First-principles data

Formula; Functional; Energy from the start [eV]
Si: silicon with 1 In and 2 Si added, in charge state +2, structure 366eca; PBEsol; -1.42